| Formula | Symmetry | Method | εd of occupied Au states [eV] |
|---|---|---|---|
| CsCl-type CsAu | - | r2SCAN | -2.25 |
| Cs35Au36 | No. 25 | r2SCAN | -3.68 |